Simulation summary

formula; space group; method; result; experiment
triclinic La2Mo2O9; P1; HSE; computed least direct gap 4.15 eV; -
monoclinic NiTiSiO5; P21/c; r2SCAN+U; computed least direct gap 3.39 eV; -
hexagonal KCuTe; P63/mmc; HSE; "computed least direct gap 1.74 eV; computed band gap with spin-orbit coupling 1.56 eV"; -
orthorhombic CaY2Ag2O5; Pmmn; r²SCAN; computed least direct gap 2.66 eV; -
orthorhombic Nb2MoO6; Pna21; HSE; "computed least direct gap 1.48 eV; density 6.01 g/cm³"; -
tetragonal RaTe3; P-421m; HSE; "computed least direct gap 1.60 eV; computed band gap with spin-orbit coupling 1.39 eV"; -
InRhTiO5; P21/c; r²SCAN; computed least direct gap 1.50 eV; -
ZrTcO4; I-4m2; HSE; computed least direct gap 2.99 eV; -
triclinic CuZr2O5; P-1; r²SCAN; computed least direct gap 0.92 eV; -
monoclinic NiN2O2F4; C2/m; r2SCAN+rVV10; computed least direct gap 0.62 eV; -
Mg2SiO4; I-42d; r²SCAN; computed least direct gap 5.40 eV; Mg2SiO4 (forsterite, Pnma): optical gap = 7.5 eV (single crystal, onset of absorption, possibly excitonic, band gap may be higher, optical transmission)
monoclinic Si3As2S3; C2; r2SCAN+rVV10; computed least direct gap 2.38 eV; -
Sr2Sc2O5; P-3m1; r²SCAN; computed least direct gap 4.30 eV; -
CuO; P6222; r2SCAN+U; computed least direct gap 1.43 eV; -
orthorhombic IF3; Pnma; HSE; computed least direct gap 3.65 eV; -
trigonal BaMgSn2Se6; P-31m; r²SCAN; computed least direct gap 1.59 eV; -